Simulation summary

* MgTiPd₁₄ intermetallic (space group No. 123): r2SCAN meta-GGA (ρλ)_max (worst transport axis) 13.8 ×10⁻¹⁶ Ω m²
* CrN (space group P63/mmc): r2SCAN meta-GGA (ρλ)_max (worst transport axis) 256 ×10⁻¹⁶ Ω m²